orthorhombic Co₃TmAs₃ (No. 62) by DFT (PBE) -> enthalpy of formation -0.47 eV per atom
Ta5As6 (P63/mcm) by DFT (LDA) (remark: doubtful: it includes the strain energy of another functional's geometry) -> enthalpy of formation -0.23 eV per atom
ordered Mg<sub>0.4</sub>Zn<sub>0.6</sub>O (R3m) by MACE-MPA-0 (machine-learned potential) -> enthalpy of formation -2.04 eV per atom
zinc-blende AlAs by r²SCAN+D3(BJ) (remark: doubtful: it includes the strain energy of another functional's geometry) -> enthalpy of formation -0.61 eV per atom [expt.: formation enthalpy -27.8 kcal/mol (298 K)]
BaPbZr<sub>2</sub>O<sub>6</sub> (P4/mmm) by DFT (PBE) -> enthalpy of formation -2.88 eV per atom
CdZr<sub>2</sub>NiIn (Cmmm) by SCAN (remark: doubtful: it includes the strain energy of another functional's geometry) -> enthalpy of formation -0.42 eV per atom
Hf4Ti2C3N3 (Pm) by DFT (PBE) -> enthalpy of formation -1.37 eV per atom
CuMnCl<sub>4</sub> (Cmmm) by PET-OMat-S (machine-learned potential) (remark: doubtful: it relaxed to a cell whose proportions differ from the given one's by over 8%) -> enthalpy of formation -0.99 eV per atom